SnNi$_2$Ti$_2$ (1 0 0) (P4$_2$/mnm, tetragonal), slab thickness = 10.1 Å / GAM / density of states within about 0.2 eV of the Fermi level: 0.892 states/eV per atom
TaPd2Zn (P4/mmm), (110) surface, 6.0 Å film / PBEsol / density of states within about 0.2 eV of the Fermi level: 0.610 states/eV per atom
AlCu$_2$Sc$_3$ (P4/mmm, tetragonal) / PBEsol / density of states within about 0.2 eV of the Fermi level: 0.661 states/eV per atom / shear modulus (Hill average): 47.69 GPa / Young's modulus (Hill average): 121.9 GPa / elastic constant C11: 137.0 GPa / elastic constant C12: 62.36 GPa / elastic constant C13: 75.62 GPa
ZnPt$_2$LaSi (1 0 0) (P4/nmm, tetragonal), slab thickness = 8.4 Å / r²SCAN+SOC / density of states within about 0.2 eV of the Fermi level: 0.581 states/eV per atom
Au$_8$Ni (I4/mmm, tetragonal) / mBEEF / density of states within about 0.2 eV of the Fermi level: 0.373 states/eV per atom
Rh$_2$BaSb (R-3m, rhombohedral) / PBEsol / density of states within about 0.2 eV of the Fermi level: 0.421 states/eV per atom / mean Fermi velocity: 4.247 10⁵ m/s
Cr$_3$N (11-20) (P6$_3$22, hexagonal), slab thickness = 11.5 Å / LDA / density of states within about 0.2 eV of the Fermi level: 1.002 states/eV per atom
Sr2Ca (I4/mmm), (110) surface, 8.7 Å film / HSE06 / density of states within about 0.2 eV of the Fermi level: 1.063 states/eV per atom
TaNbIn (I4mm), (100) surface, 5.2 Å film / r²SCAN+rVV10+SOC / density of states within about 0.2 eV of the Fermi level: 0.897 states/eV per atom
GaB$_2$As$_2$Sb (1 0 0) (Imm2, orthorhombic), slab thickness = 5.3 Å / PBEsol / density of states within about 0.2 eV of the Fermi level: 0.195 states/eV per atom
Rh4Pt5Zn (P4/mmm), (101) surface, 5.4 Å film / PBEsol / density of states within about 0.2 eV of the Fermi level: 1.659 states/eV per atom
La5As4S (I4/mmm) / HSE06 / density of states within about 0.2 eV of the Fermi level: 0.199 states/eV per atom
CuYP (1 1 0) (I4$_1$md, tetragonal), slab thickness = 4.1 Å / LDA / density of states within about 0.2 eV of the Fermi level: 0.573 states/eV per atom
AlCu$_2$Ti (1 1 0) (Fm-3m, cubic), slab thickness = 4.2 Å / r²SCAN / density of states within about 0.2 eV of the Fermi level: 0.850 states/eV per atom
IrLaSb (10-10) (P-62m, hexagonal), slab thickness = 6.5 Å / PBEsol / density of states within about 0.2 eV of the Fermi level: 0.675 states/eV per atom
GaCu$_2$Y$_2$ (1 0 0) (Immm, orthorhombic), slab thickness = 8.2 Å / PBEsol / density of states within about 0.2 eV of the Fermi level: 0.919 states/eV per atom
AgRuScY (1 1 0) (P4mm, tetragonal), slab thickness = 9.3 Å / PBEsol (remark: doubtful) / density of states within about 0.2 eV of the Fermi level: 0.714 states/eV per atom
Rh$_2$ThB$_2$C (I4/mmm, tetragonal) / PBEsol / density of states within about 0.2 eV of the Fermi level: 0.194 states/eV per atom / shear modulus (Hill average): 72.67 GPa / Young's modulus (Hill average): 197.8 GPa / elastic constant C11: 343.6 GPa / elastic constant C12: 191.9 GPa / elastic constant C13: 175.3 GPa
SnAu$_2$Mg$_4$ (0001) (R-3m, rhombohedral), slab thickness = 7.7 Å / WC / density of states within about 0.2 eV of the Fermi level: 0.285 states/eV per atom
SnCu$_3$ (1 1 1) (Pm-3m, cubic), slab thickness = 4.4 Å / HSE06 / density of states within about 0.2 eV of the Fermi level: 0.540 states/eV per atom
Hf2TiCrN4 (I-4m2), (100) surface, 10.9 Å film / PBEsol / density of states within about 0.2 eV of the Fermi level: 0.389 states/eV per atom / spin polarisation near the Fermi level: 7.73 % / largest spin moment on one atom: 2.607 μB
RhLaMgGe$_2$ (I-4m2, tetragonal) / HSEsol / density of states within about 0.2 eV of the Fermi level: 0.296 states/eV per atom
RuTaTi$_4$ (1 1 0) (C2/m, monoclinic), slab thickness = 11.6 Å / optB88-vdW / density of states within about 0.2 eV of the Fermi level: 1.327 states/eV per atom
TiVSi$_4$ (1 1 0) (F222, orthorhombic), slab thickness = 8.1 Å / PBEsol / density of states within about 0.2 eV of the Fermi level: 0.645 states/eV per atom
TiNbSb (P4/nmm), (100) surface, 8.8 Å film / vdW-DF3-opt2 / density of states within about 0.2 eV of the Fermi level: 1.014 states/eV per atom
AlZn$_2$Mg$_2$ (1 0 0) (P4/mbm, tetragonal), slab thickness = 9.9 Å / r²SCAN / density of states within about 0.2 eV of the Fermi level: 0.398 states/eV per atom
MgRh4Ge6 (I-42m), (001) surface, 4.5 Å film / rev-vdW-DF2 (remark: doubtful) / density of states within about 0.2 eV of the Fermi level: 0.768 states/eV per atom
CoRu$_3$ (10-10) (P6$_3$/mmc, hexagonal), slab thickness = 9.1 Å / mBEEF / density of states within about 0.2 eV of the Fermi level: 0.974 states/eV per atom / spin polarisation near the Fermi level: 20.65 % / largest spin moment on one atom: 1.631 μB
PtCo$_2$Rh (I-4m2, tetragonal) / HISS / density of states within about 0.2 eV of the Fermi level: 0.380 states/eV per atom / spin polarisation near the Fermi level: -46.44 % / largest spin moment on one atom: 2.216 μB
Hf5MoN6 (P-62m), (10-10) surface, 9.2 Å film / r²SCAN+SOC / density of states within about 0.2 eV of the Fermi level: 0.408 states/eV per atom
BaGa3 (P63/mmc), (10-11) surface, 14.5 Å film / HSE06 / density of states within about 0.2 eV of the Fermi level: 0.487 states/eV per atom
Bi$_2$AuY, (101) slab, ~8 Å slab cut parallel to {112} of the tetragonal parent structure, with Sn occupying the outermost Bi sites / HSE06 / density of states within about 0.2 eV of the Fermi level: 0.558 states/eV per atom